an O vacancy with added H near the interface of amorphous Al2O3 on bixbyite In2O3(001), 5.2 Å into the amorphous Al2O3 from interface 1 by HISS (remark: one site in one model; a nearby site is lower; a lower state of another sort isn't counted; a lower structure may be missing; the passivant doesn't stay bonded at the defect; includes a wider rearrangement of the stack; not checked against measurements) => passivation reaction energy (negative if exothermic) exchanging atoms with H2 molecules (Fermi level at mid-gap of bixbyite In2O3) -5.04 eV
zinc-blende GaP (space group F-43m), P on Ga's site, charge 0, atom: P with 3 P at 2.22 Å, part of the defect by DFT (r2SCAN) => Bader charge of P (ground state) -0.03 e, change in the Bader charge of P (from the perfect crystal) 0.77 e
fluorinated α-Al2O3(0001), θ(F) = 15.3 nm⁻², ligand transfer F* + TiCl4 → Cl* + TiFCl3, which hands Cl to a top Al atom (originally bonded to 3 O and 3 F), 1.37 nm² cell by r2SCAN+rVV10 (remark: a surface atom is also pulled from its site; the product has a lower form) => zero-point correction to the reaction energy (from the separated reactants to the separated products) -0.01 eV
polar orthorhombic HfO2 with both Si substitution (3.12% of cation sites) and uncompensated O-site vacancies (1.56% of O sites), stress-free, one quasi-random Hf31SiO63 cell, uniform polarization reversal through the tetragonal structure by r2SCAN+rVV10 => mean travel of the anions relative to the cations 0.543 Å, effective charge of an anion over its travel -1.93 e
gas-phase reaction SnH3Me → SnH3 + Me by a collision-limit estimate on CCSD(T)//PBE0-D3(BJ) (remark: not checked against measurements) => log10 of an upper bound on the high-pressure rate constant in s⁻¹ (200 °C) -13.9, log10 of an upper bound on the high-pressure rate constant in s⁻¹ (300 °C) -8.3, log10 of an upper bound on the high-pressure rate constant in s⁻¹ (400 °C) -4.5
atomic oxygen on the bare GaN(10-10) surface, coverage 1.01 per nm² by r2SCAN+rVV10 => shortest bond from adsorbate O to surface Ga 1.83 Å, shortest bond from adsorbate O to surface N 1.52 Å
single Ru adatom on the Cu(100) surface alloy with 25 at.% Al in the outermost layer by transition-state theory on PBEsol with r2SCAN+rVV10's prefactor (remark: not checked against measurements; the added element's arrangement is assumed) => rate per path of hopping in the easiest direction (25 °C) 0.00032 s⁻¹, rate per path of hopping in the easiest direction (100 °C) 0.53 s⁻¹, rate per path of hopping in the easiest direction (250 °C) 2500 s⁻¹, rate per path of hopping in the easiest direction (400 °C) 270000 s⁻¹
SnS-type GeSe monolayer, at +2% strain along the armchair axis with the other axis held, relaxed from a polar start by DFT (PBEsol) (remark: not checked against measurements) => lattice constant along the armchair axis 4.152 Å, lattice constant along the zigzag axis 3.943 Å, thickness between its outer atomic planes 2.61 Å, polar displacement of the metals along the armchair axis 0.298 Å, in-plane 2D polarization 322 pC/m, effective charge of a metal atom over its polar displacement 5.5 e
W(110) with adsorbed WF4 by rev-vdW-DF2 => shortest bond from adsorbate W to surface W 2.54 Å, shortest bond from adsorbate F to surface W 2.14 Å, longest W-F bond length within the adsorbate 2.01 Å
TiCuGe (space group Pnma), r2SCAN structure, axes b < a < c by LAK => ballistic conductance per area (across the (111) plane) 0.366 ×10¹⁵ S/m²
Ir (space group Fm-3m), free-standing 0.27 nm thick (110) film, 2 atomic layers, 300 K, current along [001] by PBEsol on rescaled r2SCAN geometries (remark: not checked against measurements) => ballistic conductance per width (Fermi level shifted by -0.2 eV) 4.68 G₀/nm, ballistic conductance per width (Fermi level shifted by -0.1 eV) 4.45 G₀/nm, ballistic conductance per width (Fermi level shifted by +0.1 eV) 5.06 G₀/nm, ballistic conductance per width (Fermi level shifted by +0.2 eV) 5.45 G₀/nm
Nb (columbium) (space group Im-3m), vacancy-mediated migration of tungsten, on Nb's site, paired with a vacancy of Nb by DFT (r2SCAN) (remark: this method missed its lab check on differences between solutes) => activation energy of diffusion with equilibrium vacancies 4.17 eV, activation energy of diffusion at a fixed vacancy concentration 1.38 eV
amorphous SiO2 surface bearing 4.1 OH groups per nm², Mo(CO)6 adsorbed on a full inhibitor layer of trimethoxy(phenyl)silane (bound by SiPh(OMe)3 + H* → SiC8H11O2* + CH4O; 2.1 per nm²), 1.45 nm² cell by transition-state theory on optB88-vdW//r2SCAN+rVV10 (remark: not checked against measurements; one patch of a glass that a learned potential made; the slab has a lower form; with estimated vibrations) => Arrhenius activation energy of molecular desorption (250 °C) 0.70 eV, log10 of the rate constant of molecular desorption in s⁻¹ (150 °C) 8.0, log10 of the rate constant of molecular desorption in s⁻¹ (250 °C) 9.7, log10 of the rate constant of molecular desorption in s⁻¹ (350 °C) 10.7
amorphous InGaZnO4 (a-InGaZnO4), O atom (bonded to 1 In, 1 Ga and 1 Zn; 3.93 Å from the defect) at an O vacancy holding one H (charge -1; as H on metal; the missing O was bonded to 3 In; nearest metals In at 1.9 Å, In at 2.0 Å, In at 2.2 Å, Zn at 3.0 Å and In at 3.1 Å) by LAK on r2SCAN geometries (remark: such values missed their lab check; a learned potential made the glass; it may ionize in a larger cell; metals trap two of the electrons, and in HSE06 such forms are almost never as stable as charge +1) => quadrupole coupling C_Q of ¹⁷O 3.56 MHz
orthorhombic HfO2 (Pbcn, nonpolar) with cation substitution levels of 6.25% Y and 3.12% Ti and a compensating O-site vacancy fraction of 1.56%, stress-free, one quasi-random Hf29Y2TiO63 cell by r2SCAN+rVV10 => effective coordination number of O 2.9, mean bond length of O 2.077 Å
SiF2CH3* dissociation to CH3* + SiF2* on Si-terminated WSi2(112) (tetragonal phase) by r2SCAN+rVV10//rev-vdW-DF2 (remark: the same calculation in rev-vdW-DF2 missed its lab check; only an estimate, as no saddle converged) => activation barrier from the adsorbed reactant 0.88 eV
gaseous Au2(C10H17N2)2 (C10H17N2 has SMILES CC1(C)CC2CC(C)(C)[N-]C2=N1), from the crystal with space group Pbca, 4 formula units per primitive cell by rev-vdW-DF2 => dipole moment 0.00 D, mean Au-N bond length 2.023 Å, mean bridged Au-Au distance 2.866 Å
elemental silicon-I, selenium–selenium complex (Se_{Si}–Se_{Si}), net spin 0 μB at charge +2 and 1 μB at charge +1 by hybrid DFT (HSE06) (remark: such energies were too low in their lab check) => vertical emission energy if radiative (electron capture at charge +2) 0.36 eV, vertical photoionization energy (electron release from charge +1) 0.40 eV, vertical emission energy if radiative (hole capture at charge +1) 0.73 eV, vertical photoionization energy (hole release from charge +2) 0.78 eV
dissociation of Ir(CH3C(CH2)CH3)(CO)3* into Ir(CO)3* and CH3C(CH2)CH3* on Al/Ir-terminated IrAl(110) by r2SCAN+rVV10//rev-vdW-DF2 (remark: this method puts whole depositions too far uphill) => reaction energy (each species adsorbed separately) -0.57 eV
(2×2)-O/Ru(0001) with 1/4 ML of O at hcp sites, reaction aniline → NHPh* + H* (by N-H scission, with the H going to the surface's O), 1.01 nm² cell by optB88-vdW//r2SCAN+rVV10 (remark: r2SCAN+rVV10 missed its lab check on barriers; the saddle may be that of another motion) => activation barrier (from the adsorbed state) 0.99 eV, transition-state energy (relative to the separated reactants) -0.65 eV
SiH2(NEt2)2 adsorbed on 4H-SiC(0001), with one OH on each top Si atom, coverage 0.56 per nm², intact by r2SCAN+rVV10 (remark: an idealized termination) => net Bader charge on the adsorbate 0.02 e, vacuum level shift on adsorption 0.24 eV
thermal ALD of RuAl on Al-terminated RuAl(100) from Ru(C6H6)(chd), then AlH3(N(CH3)3), doses: 10 Pa for 2 s then 100 Pa for 10 s, with 5 s purges, chd: 1,3-cyclohexadiene by a mean-field microkinetic model on r2SCAN+rVV10//rev-vdW-DF2 (worse than guessing on published processes) (remark: this model missed its lab check; growth from the precursor alone may be false; the model has no sink for the precursor's carbon, so any that stays limits growth; some by-products' volatility is assumed; the cycles deposit an excess of the co-reactant's metal, with solid Al4C3 favoured; the co-reactant alone keeps depositing its own metal) => net Al growth per cycle (300 °C) 20 atoms/nm², net Ru growth per cycle (300 °C) 0.00 atoms/nm², net Al growth per cycle (400 °C) 1600 atoms/nm², net Ru growth per cycle (400 °C) 0.037 atoms/nm²
β-gallium sesquioxide, calcium replacing gallium (Ca_{Ga}), charge -1, on the Ga site with 6 O at 1.94 to 2.07 Å, atom: O with 2 Ga at 1.79 Å and 1 Ca at 2.16 Å, 2.2 Å from the defect by PBEsol ΔSCF on r2SCAN geometries (remark: such values missed their lab check) => core-level O 1s binding-energy shift (relative to the same site in the perfect crystal) -1.02 eV, core-level O 1s binding-energy shift (relative to the mean over O's sites in the perfect crystal) -0.91 eV
gas-phase reaction TaCl5 + CH3OH → Ta(CH3O)Cl4 + HCl by r2SCAN-D4//ωB97X-D3(BJ) (remark: the same calculation in ωB97M-V missed its lab check on activation energies) => activation enthalpy at 298 K (from separated reactants, singlet path) -21.4 kJ/mol
gaseous AlCl(SH), name: chloro(sulfanyl)aluminium by B2GP-PLYP-D3(BJ)//ωB97X-D3(BJ) (remark: not checked against measurements) => vertical ionization energy 8.33 eV, adiabatic ionization energy 7.45 eV, vertical electron affinity 1.58 eV, adiabatic electron affinity 2.06 eV, anion vertical detachment energy 2.46 eV
reaction HSCH2CH2SH(g) + e⁻ → CH2SH⁺(g) + CH2SH⁻(g) + e⁻, parent molecule: 1,2-ethanedithiol by PBE0-D3(BJ)//ωB97X-D3(BJ) (remark: not checked against measurements) => thermochemical threshold energy at 0 K 10.39 eV
Ag substituting for Ni at the Σ5 (310)[001] symmetric tilt grain boundary in CsCl-type NiAl, 3.86 solute atoms per nm² by LAK + Landauer transport (remark: the same calculation in r2SCAN missed its lab check on pure metals' clean boundaries; may not be converged) => specific resistance added to the clean boundary's 0.151 fΩ m², specific resistance 0.745 fΩ m², mean electron reflection probability 42.7 %, Landauer conductance per area 0.5721 ×10¹⁵ S/m²
a-In–Ga–Zn–O with cation ratio In:Ga:Zn = 10:1:1, O atom (bonded to 3 In; 2.86 Å from the defect) at an O vacancy holding one H (charge -1; as H on metal; the missing O was bonded to 4 In; nearest metals In at 2.2 Å, In at 2.4 Å, In at 2.5 Å, In at 2.6 Å and In at 2.6 Å) by DFT (r2SCAN) (remark: such values missed their lab check; a learned potential made the glass; it may ionize in a larger cell; metals trap two of the electrons, and in HSE06 such forms are almost never as stable as charge +1) => quadrupole coupling C_Q of ¹⁷O 5.01 MHz, field-gradient asymmetry η 0.39
a-In–Ga–Zn–O with cation ratio In:Ga:Zn = 1:2:1, O atom (bonded to 1 In and 3 Zn; 2.67 Å from the defect) at interstitial H (charge -1; as H on metal; nearest metals Ga at 1.7 Å, In at 2.1 Å, In at 2.4 Å, Zn at 2.8 Å and In at 3.0 Å) by LAK on r2SCAN geometries (remark: such values missed their lab check; a learned potential made the glass; usually not the lowest form at this charge; includes a lasting rearrangement of the glass) => quadrupole coupling C_Q of ¹⁷O 1.49 MHz
zinc-blende SiGe (space group F-43m), vacancy of Ge next to a vacancy of Si, an ordered alloy, charge +1, spin 1/2, about Cs symmetry, nucleus: Si with 4 Ge at 2.39 to 2.43 Å, 3.92 Å from the atom with the most spin, mean of 2 alike by PBEsol on HSE06 geometries (remark: the isotropic part lacks core polarization) => isotropic ²⁹Si hyperfine coupling a -11.7 MHz, axial ²⁹Si hyperfine coupling b (A∥ = a + 2b) -1.80 MHz
gas-phase reaction e + IrCl2(OH) → IrCl(OH) + Cl⁺ + 2e by CCSD(T)//ωB97X-D3(BJ) (remark: not checked against measurements; a ground state's spin is unsure) => thermochemical threshold energy at 0 K 15.60 eV
the gas-phase dissociative ionization e⁻ + MePO3H2 → PO(OH)2⁺ + CH3 + 2 e⁻, parent molecule: methylphosphonic acid by r2SCAN-D4//ωB97X-D3(BJ) (remark: not checked against measurements) => thermochemical threshold energy at 0 K 11.79 eV